isolated neutral B–Cd diatomic system, putative electronic ground state by scalar-relativistic r2SCAN → energy of the highest occupied orbital at an internuclear distance of 0.9 Å -5.19 eV, energy of the highest occupied orbital at an internuclear distance of 1 Å -5.24 eV, energy of the highest occupied orbital at an internuclear distance of 1.1 Å -5.26 eV, energy of the highest occupied orbital at an internuclear distance of 1.2 Å -5.24 eV, energy of the highest occupied orbital at an internuclear distance of 1.3 Å -5.19 eV, energy of the highest occupied orbital at an internuclear distance of 1.4 Å -5.10 eV
the reaction cyclo[CH(SiI2)CHCHCHCH]* → (Cp)* + SiI2* on Ru/Si-terminated CsCl-type RuSi(110) by harmonic transition-state theory on RPBE//rev-vdW-DF2 → log10 kf(200 °C) in s⁻¹ 6.0, log10 kf(300 °C) in s⁻¹ 7.5, log10 kf(400 °C) in s⁻¹ 8.5, log10 of the reverse rate constant in s⁻¹ at 300 °C, per site at unit coverages 11.8